Simulation summary

Calculations on Pd substituting for Si (site 3 of 3) in BaSi2 in Pnma (1 in 16) with r2SCAN yield a substitution energy of 0.89 eV.